Formula	Space group	Case	Functional	Remark	Result
β-gallium sesquioxide	C2/m	osmium on the gallium site, charge +1, spin 1, on the Ga site with 6 O at a mean 2.00 Å, about Cs symmetry, nucleus: Os with 6 O at 1.96 to 2.06 Å, part of the defect and with the most spin	DD-PBE0 on HSE06 geometries	transition-metal guests' couplings missed their lab check; much of the isotropic part may be the PAW potential's error; the PAW potential made test molecules' isotropic parts too large; the orbital term is left out, and may be large; the isotropic part lacks core polarization	isotropic ¹⁸⁹Os hyperfine coupling a -389 MHz
alpha-quartz GeO2	P3121	S on O's site, net spin 1 μB at charge +1 and 0 μB at charge 0	DD-r²SCAN + one-dimensional multiphonon theory with HSE06 coupling	the same atoms are lower as another defect; such values missed their lab check badly, and real capture can be far faster	direct multiphonon capture cross-section at 300 K (hole capture at charge 0) 4.3e-23 cm²